Formula  Space group  System  Functional  Remark  Result
β-Si<sub>3</sub>N<sub>4</sub>(0001) surface with 6.0 OH and 6.0 NH groups per nm²  -  etch step (*N)2(*NH)SiF + HF(g) + H2O(g) → (*N)(*NH)SiF2 + *NH + H2O(g) (HF breaking the Si-N back bond (to *N), with H2O as the proton's relay), 1.50 nm² cell  transition-state theory on ωB97M-V//r2SCAN+rVV10  r2SCAN+rVV10 missed its lab check on barriers; the surface is metastable, as it has a lower form  common logarithm of the elementary-step rate constant in s⁻¹ at 25 °C, referenced to the adsorbed state -11.0; common logarithm of the elementary-step rate constant in s⁻¹ at 250 °C, referenced to the adsorbed state -1.5; common logarithm of the elementary-step rate constant in s⁻¹ at 600 °C, referenced to the adsorbed state 3.5
TiRuSi  Ima2  r2SCAN structure, axes c < a < b  DFT (PBEsol)  -  average carrier speed at the Fermi level 2.68 ×10⁵ m/s
single Cu adatom on the W(110) surface alloy with 25 at.% Mg in the outermost layer  -  -  transition-state theory on PBEsol with r2SCAN+rVV10's prefactor  not checked against measurements; the added element's arrangement is assumed  per-path rate constant for hopping in the lowest-barrier direction at 25 °C 0.0086 s⁻¹; per-path rate constant for hopping in the lowest-barrier direction at 100 °C 7.6 s⁻¹; per-path rate constant for hopping in the lowest-barrier direction at 250 °C 17000 s⁻¹; per-path rate constant for hopping in the lowest-barrier direction at 400 °C 1.3e+06 s⁻¹
gas-phase ion-pair formation e⁻ + Ta(iPr)F4 → Ta(iPr)F3⁺ (rearranged) + F⁻ + e⁻  -  -  ωB97M-V//ωB97X-D3(BJ)  not checked against measurements  reaction threshold energy from thermochemistry at 0 K 9.39 eV
hydroxylated (-111) surface of monoclinic HfO<sub>2</sub> with 2.3 terminal and 2.3 bridging OH groups per nm²  -  surface Hf atom (bonded to 6 O, and to Cl of the adsorbate; 1.5 Å below the adsorbate-free surface's top heavy atom; one of 2 alike) beside reacted SiCl2 (split into ClSi (on Hf and O) and Cl (on Hf)), coverage 0.76 per nm²  HSE06 ΔSCF on r2SCAN+rVV10 geometries  its lab check passed, but had no case like this; other products may be lower; less sure for a transition metal in a compound  Hf 4f7/2 binding energy shift relative to the substrate peak 0.09 eV
one Au atom on free-standing monolayer 1H-WS2 with two neighbouring S vacancies in the upper face  -  -  rev-vdW-DF2 on r2SCAN+rVV10 geometries  not checked against measurements  penetration barrier from above, relative to the landing site 5.68 eV; energy barrier for penetration through the sheet from below, measured from the landing site 3.75 eV
gas-phase reaction SiH2Br2 → SiBr2 + H2  -  -  transition-state theory on CCSD(T)//PBE0-D3(BJ) with Lindemann falloff  the same calculation in ωB97M-V missed its lab check on main-group rates  log10 of the first-order rate constant in s⁻¹ at 300 °C under 100 Pa of N<sub>2</sub> -13.3
gaseous RhCl2  -  name: rhodium dichloride  r2SCAN-D4//ωB97X-D3(BJ)  the doublet is spin-contaminated, so the true gap may differ much  ΔE<sub>el</sub>(quartet → doublet) 0.25 eV
single gas-phase pair of neutral C and Br atoms  -  lowest electronic state found, classical scattering by the repulsive part of the potential, Br striking C at rest, by laboratory energy  scalar-relativistic r2SCAN  not checked against measurements  stopping cross section due to elastic nuclear collisions at 765 eV 429 eV Å²; stopping cross section due to elastic nuclear collisions at 2296 eV 713 eV Å²; stopping cross section due to elastic nuclear collisions at 7653 eV 1060 eV Å²; stopping cross section due to elastic nuclear collisions at 22958 eV 1350 eV Å²
aqueous reaction Si(OH)2(OSiH3)(CH=CH2) + H2O → Si(OH)3(CH=CH2) + SiH3(OH)  -  undissociated molecules at 1 mol/L in pure water, no explicit solvent  DLPNO-CCSD(T)/CBS//B3LYP-D4 plus ωB97M-V/SMD solvation  checked against only a few measurements  free-energy change ΔG from reactants to products at 25 °C 7.3 kJ mol⁻¹
the aqueous oxidation of the Si-H bond of Si-H on the dimer of a nine-atom cage cut from Si(100) and capped with H (a cluster model of silicon) by HO2⁻  -  3 further explicit waters, etchant at 1 mol/L, multistep oxidation  ωB97M-V/C-PCM//B3LYP-D4  this method missed its lab check; probably too high, as this functional overestimates saddles with a long O-O bond  ΔG(TS2) vs. separated reactants (O–H formation, Si–H and O–O scission, H transfer, 25 °C) 85.4 kJ mol⁻¹
breaking of the Sc-O bond in a cluster model of Sc<sub>2</sub>O<sub>3</sub>, ScF<sub>2</sub>(H<sub>2</sub>O)-OSc(OH)<sub>2</sub>(H<sub>2</sub>O), on reaction with HF in the aqueous phase  -  3 further explicit waters, etchant at 1 mol/L, a path on which the metal first binds the new group  ωB97M-V/SMD//B3LYP-D4  this method missed its lab check; includes the metal's uptake of water; the metal may hold too few waters; forms with a further bridge, which can be much lower, were left out  reactant complex (RC) electronic energy relative to infinitely separated reactants -158.3 kJ mol⁻¹; electronic energy of TS1 (Sc–F bond formation) relative to the isolated reactants -146.0 kJ mol⁻¹; electronic energy of the intermediate (bond intact, new non-water ligand on the metal) relative to separated reactants -201.9 kJ mol⁻¹; electronic energy change from the isolated reactants to transition state 2 (Sc-O bond dissociation) -155.7 kJ mol⁻¹; ΔE<sub>el</sub>(separated reactants → product complex) -153.9 kJ mol⁻¹
reaction Rh(CH2CHCHCH2)Cp(g) + 18 N2O(g) → Rh(s) + 9 CO2(g) + 11/2 H2(g) + 18 N2(g)  -  -  optB88-vdW//rev-vdW-DF2  this method missed its lab check, putting depositions too far uphill  electronic energy of reaction -43.50 eV; reaction free energy at 200 °C with each gas at 1 bar -54.18 eV; reaction free energy at 300 °C with each gas at 1 bar -56.05 eV; reaction free energy at 400 °C with each gas at 1 bar -57.97 eV
CoSi  P2<sub>1</sub>3, cubic  Mg atom occupying a Co lattice site (MgCo)  r2SCAN + defect scattering theory  not checked against measurements; only the initial slope, as a whole at.% may add far less; may not be converged with the cell's size  specific residual resistivity (dilute limit) 816 μΩ cm per at.%
single gas-phase pair of neutral Co and Pb atoms  -  lowest electronic state found, relative to the separate atoms  scalar-relativistic PBE0  not checked against measurements  E<sub>int</sub> at R = 0.8 Å 481.1 eV; E<sub>int</sub> at R = 0.9 Å 297.6 eV
C  Fd-3m, cubic  CTB on (111), under 3% tensile strain along the plane's normal, counting the work against that constant stress  HSE06 on r2SCAN geometries  not checked against measurements  planar fault energy 47.6 mJ/m²